Formula, Space group, System, Method, Density of states within about 0.2 eV of the Fermi level [states/eV per atom]
Ga2AlN2P, #156, at 20 GPa, hybrid DFT (HSE06), 0.065